DFT results

compound	symmetry	system	theory	result
strontiofluorite (SrF2)	-	(110) surface, 8.2 Å thick film	PBEsol	mean distance to the nearest neighbour 2.414 Å; distance between the film's outermost nuclei 6.074 Å; shortest distance between two atoms 2.381 Å
L12 Pt3Mn	Pm-3m, No. 221	(111) surface, 9.1 Å thick film	PBE	mean distance to the nearest neighbour 2.736 Å; distance between the film's outermost nuclei 6.849 Å; shortest distance between two atoms 2.714 Å
AlBNP	P3m1, No. 156	(11-20) surface, 4.8 Å thick film	PBE	mean distance to the nearest neighbour 1.689 Å; distance between the film's outermost nuclei 3.619 Å; shortest distance between two atoms 1.412 Å
InGaO3	R-3, No. 148	(0001) surface, 4.7 Å thick film	PBEsol	mean distance to the nearest neighbour 1.995 Å; distance between the film's outermost nuclei 3.038 Å; shortest distance between two atoms 1.992 Å
Sn2SSe	R-3m, No. 166	(11-20) surface, 6.2 Å thick film	PBEsol	mean distance to the nearest neighbour 2.789 Å; distance between the film's outermost nuclei 3.956 Å; shortest distance between two atoms 2.711 Å
Al2PSb	Cm, No. 8	(010) surface, 6.2 Å thick film	PBE	mean distance to the nearest neighbour 2.442 Å; distance between the film's outermost nuclei 4.897 Å; shortest distance between two atoms 2.330 Å
L12 TiCo3	-	(111) surface, 10.2 Å thick film	PBEsol	mean distance to the nearest neighbour 2.467 Å; distance between the film's outermost nuclei 8.220 Å; shortest distance between two atoms 2.450 Å
Ta2Si	-	(101) film, about 10 Å thick, with Zr for the outermost Si	PBEsol	mean distance to the nearest neighbour 2.591 Å; height between the outermost atoms 9.126 Å; distance from a replaced site to the nearest atom of the rest of the film 2.692 Å
GaAlNAs	R3m, No. 160	(11-20) surface, 7.1 Å thick film	r2SCAN	mean distance to the nearest neighbour 2.001 Å; distance between the film's outermost nuclei 6.575 Å; shortest distance between two atoms 1.808 Å
TaMoN2	P63/mmc, No. 194	(11-20) surface, 4.4 Å thick film	PBE	mean distance to the nearest neighbour 2.088 Å; distance between the film's outermost nuclei 2.791 Å; shortest distance between two atoms 2.035 Å
wurtzite AlSb	P63mc, No. 186	(11-20) surface, 6.6 Å thick film	PBE	mean distance to the nearest neighbour 2.675 Å; distance between the film's outermost nuclei 4.875 Å; shortest distance between two atoms 2.654 Å
BSb	Fmm2, No. 42	sheet, 2-layer stack	rev-vdW-DF2	mean distance to the nearest neighbour 2.149 Å